Calculated properties

Calculations on an O atom (bonded to 4 In; 3.75 Å from the defect) at an O vacancy (charge +2; the missing O was bonded to 3 In; nearest metals In at 2.0 Å, In at 2.0 Å, In at 2.2 Å, In at 3.4 Å and In at 3.4 Å) in amorphous In-Zn oxide (In:Zn = 2:1) with DFT-r2SCAN (remark: not checked against measurements; a learned potential made the glass; without the cell's charged background, about 0.2 eV higher per unit of positive charge; with the core hole its sign may differ) yield an initial-state O 1s binding-energy shift (relative to its element's mean in the defect-free film) of 0.01 eV and an initial-state O 1s binding-energy shift (relative to the same atom without the defect) of -0.23 eV. Calculations on the reaction Al(CH3)2Cl* → Al(CH3)2* + Cl* on Al/Sc-terminated Al3Sc(111) precovered with 3.0 (Cp) per nm² (2.03 nm² cell) with harmonic transition-state theory on r2SCAN+rVV10//rev-vdW-DF2 (remark: the same calculation in rev-vdW-DF2 missed its lab check on clean surfaces' barriers; the saddle has no imaginary mode on a rigid slab; the surface itself rearranges; may include a further rebuilding of the surface; may be too fast, as any rise to the separated fragments isn't counted) yield a log10 of the reaction probability per collision from the gas (300 °C, if the layer doesn't block it) of -1.2.